Calculated properties

## Hf10Ge9TeO40 [C2]
r2SCAN results
volume: 11 Å³/atom

## tetragonal TiZnGa2 (100) surface [P4/mmm]
r2SCAN+rVV10 results
surface energy: 1.7 J/m2

## tetragonal OsIrAl3 [I4mm]
r2SCAN results
formation energy: -0.7 eV/atom

## tetragonal TmAgS2 [P-421m]
r2SCAN results
density: 6.72 g/cm³

## triclinic Zn5Ga16Sn3SbAs23 (001) surface [P1]
r2SCAN results
surface energy: 0.6 J/m2

## hexagonal Pr3Y2Pt3 [P63/mcm]
r2SCAN results
volume: 26 Å³/atom

## hexagonal NdSiC6 (0001) surface [P6/mmm]
r2SCAN+D4 results
work function: 3.2 eV

## triclinic Li4Cd2Sn2SeS7 (100) surface [P1]
HSE06, as a correction to r2SCAN+rVV10 results
remark: about 0.4 eV less on a face of like energy
ionisation energy by HSE06 at the most stable face: 6.97 eV
electron affinity by HSE06: 4.16 eV